Computed values

According to r2SCAN ΔSCF on r2SCAN+rVV10 geometries, a C atom (in C8H10O2Ru; bonded to O and Ru, and to 3 Ta of the surface; one of 2 alike) of the adsorbed product of the step Ru(dmbd)(CO)3 → Ru(dmbd)(CO)2* + CO* (dmbd = 2,3-dimethylbutadiene) on clean Ta(110) (surface concentration Γ = 0.81 nm⁻²) (remark: not checked against measurements; the product may have lower forms) has an initial-state part of the C 1s shift (relative to C bonded to O and Ru in gaseous Ru(dmbd)(CO)3, after adding the adsorbate-free surface's work function) of -0.27 eV.

At the r2SCAN molecular dynamics level, one impact of a neutral 50 eV Ar atom on α-quartz SiO2(0001) with 9.7 geminal silanols per nm², after 6.3 exchanges per nm² of OH for F (incident along the normal, aimed at a point 0.1 Å from the highest Si atom, on a line that passes 1.10 Å from F 0.1 Å above the top and 1.50 Å from O 0.4 Å below the top, slab at 0 K, depths below the host's highest atom, negative above it) (remark: one trajectory, not a mean) shows a depth coordinate of the projectile at time 27.9 fs of -0.07 angstrom, a depth coordinate of the projectile at time 47 fs of -0.14 angstrom, a depth coordinate of the projectile at time 68 fs of -0.50 angstrom, a depth coordinate of the projectile at time 92 fs of -1.00 angstrom, a depth coordinate of the projectile at time 141.5 fs of -2.13 angstrom and a depth coordinate of the projectile at time 165.5 fs of -2.69 angstrom.

At the transition-state theory with Eckart tunneling on PBE0-D3(BJ)//ωB97X-D3(BJ) level, the gas-phase ligand exchange Ti(N(CH3)2)2Cl2 + Al(CH3)3 → Ti(N(CH3)2)2(CH3)Cl + Al(CH3)2Cl (remark: not checked against measurements; overstated, as the saddle lies below the reactants) shows a log10(k_∞/cm³ molecule⁻¹ s⁻¹) at 100 °C of -13.7, a log10(k_∞/cm³ molecule⁻¹ s⁻¹) at 200 °C of -14.2, a log10(k_∞/cm³ molecule⁻¹ s⁻¹) at 300 °C of -14.5 and a log10(k_∞/cm³ molecule⁻¹ s⁻¹) at 400 °C of -14.6.

At the LAK on r2SCAN geometries level, an O atom (bonded to 2 Ga and 2 Zn; 3.27 Å from the defect) at an O vacancy (charge 0; the missing O was bonded to 2 Ga and 1 Zn; nearest metals Zn at 1.5 Å, Ga at 1.9 Å, Ga at 2.4 Å, Zn at 3.2 Å and Zn at 3.4 Å) in amorphous Ga-Zn oxide (Ga:Zn = 1:2) (remark: such values missed their lab check; a learned potential made the glass) shows a ¹⁷O QCC (C_Q) of 2.94 MHz.